Simulation summary

formula  symmetry  case  functional  remark  result
Co  P63/mmc, hexagonal  cleavage through a sheet of Y on Co sites in the (0001) plane, 1 Y per 4 primitive in-plane unit cells (planar density 4.78 × 10¹⁴ cm⁻²), electrically neutral cell, fracture plane between layers initially 1.98 Å apart  DFT (PBEsol)  -  largest site magnetic moment with the two halves pulled rigidly apart by 0.25 Å 1.69 μ_B; largest site magnetic moment with the two halves pulled rigidly apart by 0.45 Å 1.74 μ_B; largest site magnetic moment with the two halves pulled rigidly apart by 0.57 Å 1.76 μ_B; largest site magnetic moment with the two halves pulled rigidly apart by 0.65 Å 1.78 μ_B; largest site magnetic moment with the two halves pulled rigidly apart by 0.9 Å 1.80 μ_B; largest site magnetic moment with the two halves pulled rigidly apart by 1.4 Å 1.82 μ_B
NbAs  I41md, tetragonal  free-standing 1.13 nm thick (112) film, thickness: 10 atomic layers, surfaces: nonequivalent, top termination: Nb  RPBE on rescaled r²SCAN geometries  functionals differ widely on its moments  maximum atomic magnetic moment 0.74 μ_B; min. on-site moment μ_min (negative if antiparallel to μ_max) -0.02 μ_B; Σμ_i over all atoms in the 20-atom cell 1.88 μ_B
TaP  I41md  free-standing 0.65 nm thick (112) film, 6 atomic layers, unlike faces with the top one Ta-terminated  RPBE on rescaled r²SCAN geometries  functionals differ widely on its moments  maximum atomic magnetic moment 0.13 μ_B; min. on-site moment μ_min (negative if antiparallel to μ_max) 0.00 μ_B; Σμ_i over all atoms in the 12-atom cell 0.26 μ_B
Si  Fd-3m, cubic  cleavage through a sheet of In on Si sites in the (100) plane, 1 In per 4 primitive in-plane unit cells (planar density 1.69 × 10¹⁴ cm⁻²), electrically neutral cell, fracture plane between layers initially 1.36 Å apart  DFT (r2SCAN)  -  maximum atomic moment m_max in the large-separation limit of rigid cleavage 0.19 μ_B
SiO2  P3121, trigonal  cleavage on the (10-11) plane, α-quartz, corrugated cleavage surfaces interlocking by 0.76 Å, both O-terminated  DFT (r2SCAN)  the electronic state may change as the cut opens; this cut was chosen for its relaxed work, and a flat one may break fewer bonds; the indices depend on the axes' setting, which may be turned 180° about c from the usual one  largest site magnetic moment with the two halves pulled rigidly apart by 1.9 Å 0.36 μ_B; largest site magnetic moment with the two halves pulled rigidly apart by 2.6 Å 0.48 μ_B; largest site magnetic moment with the two halves pulled rigidly apart by 3.6 Å 0.42 μ_B; maximum atomic moment m_max in the large-separation limit of rigid cleavage 0.53 μ_B
TiN  Fm-3m, cubic  free-standing 0.21 nm thick (100) film, 1 monolayer  PBEsol on rescaled r²SCAN geometries  -  maximum atomic magnetic moment 0.70 μ_B; min. on-site moment μ_min (negative if antiparallel to μ_max) -0.08 μ_B; Σμ_i over all atoms in the 2-atom cell 0.62 μ_B
Os  P63/mmc  free-standing 0.41 nm thick (11-20) film, 3 atomic layers  RPBE on rescaled r²SCAN geometries  functionals differ widely on its moments  maximum atomic magnetic moment 0.00 μ_B
IrAl  Pm-3m, cubic  free-standing 0.48 nm diameter [100] nanowire, Al2Ir2 per period, 4 atoms in total  PBEsol on rescaled r²SCAN geometries  -  maximum atomic magnetic moment 0.42 μ_B; min. on-site moment μ_min (negative if antiparallel to μ_max) -0.01 μ_B; Σμ_i over all atoms in the 4-atom cell 0.82 μ_B
CoAl  Pm-3m  free-standing 0.4 nm thick (110) film, 2 atomic layers  DFT (PBEsol)  functionals differ widely on its moments  maximum atomic magnetic moment 0.53 μ_B; min. on-site moment μ_min (negative if antiparallel to μ_max) -0.01 μ_B; Σμ_i over all atoms in the 4-atom cell 1.04 μ_B
Ir  Fm-3m, cubic  free-standing 0.92 nm diameter [111] nanowire, 31 atoms per unit cell  RPBE on rescaled r²SCAN geometries  a lower magnetic state may have been missed; functionals differ widely on its moments  maximum atomic magnetic moment 0.51 μ_B; min. on-site moment μ_min (negative if antiparallel to μ_max) -0.07 μ_B; Σμ_i over all atoms in the 31-atom cell 6.95 μ_B
TiAl  P4/mmm  free-standing 0.45 nm diameter [100] nanowire, indices of the four-atom cell, 4 atoms per repeat, as Al2Ti2  DFT (r2SCAN)  magnetic here, unlike the bulk, perhaps spuriously  maximum atomic magnetic moment 0.96 μ_B; min. on-site moment μ_min (negative if antiparallel to μ_max) -0.09 μ_B; Σμ_i over all atoms in the 4-atom cell 1.74 μ_B
RuAl  Pm-3m, cubic  free-standing 1.2 nm diameter [110] nanowire, Al18Ru18 per period, 36 atoms in total  RPBE on rescaled r²SCAN geometries  functionals differ widely on its moments  maximum atomic magnetic moment 0.75 μ_B; min. on-site moment μ_min (negative if antiparallel to μ_max) -0.69 μ_B; Σμ_i over all atoms in the 36-atom cell 1.74 μ_B
Ru  P63/mmc, hexagonal  free-standing 2.35 nm thick (10-10) film, atomic layers: 20, termination: Ru (both surfaces), as-cut outer layer spacing: 0.78 Å  DFT (r2SCAN)  magnetic here, unlike the bulk, perhaps spuriously; functionals differ widely on its moments  maximum atomic magnetic moment 0.45 μ_B; min. on-site moment μ_min (negative if antiparallel to μ_max) -0.45 μ_B; Σμ_i over all atoms in the 20-atom cell 0.00 μ_B
CoSi  P213, cubic  free-standing 0.62 nm thick (110) film, 12 atomic planes, top and bottom surfaces Si-terminated, each truncated 0.58 Å outside the adjacent Co/Si plane  PBEsol on rescaled r²SCAN geometries  functionals differ widely on its moments  maximum atomic magnetic moment 0.30 μ_B; min. on-site moment μ_min (negative if antiparallel to μ_max) 0.00 μ_B; Σμ_i over all atoms in the 16-atom cell 1.16 μ_B
MoSi2  I4/mmm, tetragonal  free-standing 0.95 nm diameter [110] nanowire, Mo8Si16 per period, 24 atoms in total  DFT (r2SCAN)  partly reconstructed from the ideal cut; magnetic here, unlike the bulk, perhaps spuriously; functionals differ widely on its moments; another spin state competes  maximum atomic magnetic moment 0.12 μ_B; min. on-site moment μ_min (negative if antiparallel to μ_max) 0.00 μ_B; Σμ_i over all atoms in the 24-atom cell 0.66 μ_B
WSi2  I4/mmm, tetragonal  free-standing 0.44 nm diameter [001] nanowire, W3Si6 per period, 9 atoms in total  DFT (r2SCAN)  partly reconstructed from the ideal cut; magnetic here, unlike the bulk, perhaps spuriously; another spin state competes  maximum atomic magnetic moment 0.57 μ_B; min. on-site moment μ_min (negative if antiparallel to μ_max) -0.02 μ_B; Σμ_i over all atoms in the 9-atom cell 0.92 μ_B
Rh  Fm-3m  free-standing 0.44 nm diameter [110] nanowire, 3 atoms per repeat  RPBE on rescaled r²SCAN geometries  the relaxation wasn't fully converged  maximum atomic magnetic moment 1.00 μ_B; min. on-site moment μ_min (negative if antiparallel to μ_max) 0.65 μ_B; Σμ_i over all atoms in the 3-atom cell 2.30 μ_B
TaN  P-6m2, hexagonal  free-standing 1.88 nm thick (0001) film, 13 atomic layers, symmetric Ta termination  RPBE on rescaled r²SCAN geometries  functionals differ widely on its moments  maximum atomic magnetic moment 0.00 μ_B
CoSi2  Fm-3m, cubic  free-standing 1.04 nm diameter [100] nanowire, Co12Si24 per period, 36 atoms in total  PBEsol on rescaled r²SCAN geometries  -  maximum atomic magnetic moment 0.82 μ_B; min. on-site moment μ_min (negative if antiparallel to μ_max) -0.01 μ_B; Σμ_i over all atoms in the 36-atom cell 2.52 μ_B
WC  P-6m2, hexagonal  free-standing 0.65 nm diameter [10-10] nanowire, W8C8 per period, 16 atoms in total  PBEsol on rescaled r²SCAN geometries  functionals differ widely on its moments  maximum atomic magnetic moment 0.00 μ_B
MoP  P-6m2, hexagonal  free-standing 0.92 nm diameter [10-10] nanowire, Mo13P13 per period, 26 atoms in total  RPBE on rescaled r²SCAN geometries  functionals differ widely on its moments  maximum atomic magnetic moment 0.55 μ_B; min. on-site moment μ_min (negative if antiparallel to μ_max) -0.55 μ_B; Σμ_i over all atoms in the 26-atom cell 0.00 μ_B
TaAs  I41md, tetragonal  free-standing 1.17 nm thick (001) film, thickness: 8 atomic layers, surfaces: nonequivalent, top termination: Ta  PBEsol on rescaled r²SCAN geometries  a lower magnetic state may have been missed  maximum atomic magnetic moment 0.51 μ_B; min. on-site moment μ_min (negative if antiparallel to μ_max) 0.00 μ_B; Σμ_i over all atoms in the 8-atom cell 0.53 μ_B
Cu  Fm-3m  cleavage through a sheet of W on Cu sites in the (111) plane, 4.52 W per nm² or 1 per 4 primitive cells of the plane, neutral cell, cut between atomic planes 2.06 Å apart  DFT (r2SCAN)  -  largest site magnetic moment with the two halves pulled rigidly apart by 0.25 Å 0.90 μ_B; largest site magnetic moment with the two halves pulled rigidly apart by 0.45 Å 0.98 μ_B; largest site magnetic moment with the two halves pulled rigidly apart by 0.49 Å 0.99 μ_B; largest site magnetic moment with the two halves pulled rigidly apart by 0.65 Å 1.03 μ_B; largest site magnetic moment with the two halves pulled rigidly apart by 0.9 Å 1.09 μ_B; largest site magnetic moment with the two halves pulled rigidly apart by 1.4 Å 1.22 μ_B
Pt  Fm-3m, cubic  free-standing 0.64 nm diameter [110] nanowire, 6 atoms per unit cell  DFT (PBEsol)  -  maximum atomic magnetic moment 0.39 μ_B; min. on-site moment μ_min (negative if antiparallel to μ_max) 0.33 μ_B; Σμ_i over all atoms in the 6-atom cell 2.22 μ_B
Mo3Al  Pm-3n, cubic  free-standing 0.6 nm diameter [111] nanowire, Al4Mo12 per period, 16 atoms in total  RPBE on rescaled r²SCAN geometries  functionals differ widely on its moments; its moments gain little, and may vanish with more k-points  maximum atomic magnetic moment 0.12 μ_B; min. on-site moment μ_min (negative if antiparallel to μ_max) 0.00 μ_B; Σμ_i over all atoms in the 16-atom cell 0.47 μ_B
Mo2N  I41/amd, tetragonal  free-standing 0.37 nm thick (101) film, 6 atomic planes thick, molybdenum outermost on each side, initially 0.94 Å from the molybdenum–nitrogen plane beneath  RPBE on rescaled r²SCAN geometries  -  maximum atomic magnetic moment 0.32 μ_B; min. on-site moment μ_min (negative if antiparallel to μ_max) 0.00 μ_B; Σμ_i over all atoms in the 6-atom cell 0.90 μ_B
Nb  Im-3m, cubic  free-standing 0.99 nm diameter [111] nanowire, 12 atoms per unit cell  RPBE on rescaled r²SCAN geometries  the relaxation wasn't fully converged; functionals differ widely on its moments  maximum atomic magnetic moment 0.00 μ_B
Mo  Im-3m, cubic  free-standing 1.1 nm thick (100) film, 7 ML thick  PBEsol on rescaled r²SCAN geometries  functionals differ widely on its moments  maximum atomic magnetic moment 0.00 μ_B
Al3Sc  Pm-3m, cubic  free-standing 0.43 nm thick (110) film, 3 atomic layers, symmetric Al termination  RPBE on rescaled r²SCAN geometries  functionals differ widely on its moments  maximum atomic magnetic moment 0.08 μ_B; min. on-site moment μ_min (negative if antiparallel to μ_max) 0.00 μ_B; Σμ_i over all atoms in the 6-atom cell 0.08 μ_B
RhAl  Pm-3m, cubic  free-standing 0.45 nm thick (100) film, 3 atomic layers, symmetric Al termination  PBEsol on rescaled r²SCAN geometries  the relaxation wasn't fully converged; functionals differ widely on its moments  maximum atomic magnetic moment 0.15 μ_B; min. on-site moment μ_min (negative if antiparallel to μ_max) 0.01 μ_B; Σμ_i over all atoms in the 3-atom cell 0.17 μ_B
NiSi  Pnma, orthorhombic  free-standing 0.47 nm diameter [001] nanowire, Ni4Si4 per period, 8 atoms in total  RPBE on rescaled r²SCAN geometries  -  maximum atomic magnetic moment 0.48 μ_B; min. on-site moment μ_min (negative if antiparallel to μ_max) 0.00 μ_B; Σμ_i over all atoms in the 8-atom cell 1.81 μ_B
Ru2Si  Pnma, orthorhombic  free-standing 0.43 nm diameter [100] nanowire, Ru4Si2 per period, 6 atoms in total  DFT (r2SCAN)  magnetic here, unlike the bulk, perhaps spuriously  maximum atomic magnetic moment 1.40 μ_B; min. on-site moment μ_min (negative if antiparallel to μ_max) -0.03 μ_B; Σμ_i over all atoms in the 6-atom cell 2.90 μ_B